Computed values

Pt [Fm-3m, #225], Nb substituting for Pt at the unstable stacking fault for 1/6[11-2] slip on (111) by r²SCAN => Bader charge on Nb at the site closest to the fault plane 1.78 e, d_min(Nb–X) at the site nearest the fault plane, X = any neighboring atom 2.735 angstrom, Bader charge on Nb in the bulk-like region far from the fault 1.78 e, distance between Nb and its closest neighboring atom, far from the fault 2.749 angstrom, relaxation volume far from the fault 1.5 Å^3
Mo3Al [Pm-3n, #223], substitutional Nb impurity at the Al site (NbAl) by r²SCAN => Nb Bader charge 0.65 e, local magnetic moment on Nb 0 Bohr magnetons, trace of the relaxation volume tensor 6.0 Å^3, nearest Nb–Mo separation 2.80 angstrom